{"compound": "MoWCoNi4Cu", "space_group": "No. 107", "method": "r²SCAN", "remark": "doubtful: it includes the strain energy of another functional's geometry", "E_mix (ref. W2CoNi4Cu and Mo2CoNi4Cu, both P4/mmm) [meV per atom]": -15.67}